With vdW-DF3-opt1, we obtain for the zinc mercury bismuth iodide ZnHg₂BiI₃ in Pm, #6 (remark: doubtful: it includes the strain energy of another functional's geometry) an energy of mixing from Hg3BiI3 and Zn3BiI3 in the Pm structure of 23.31 meV/atom.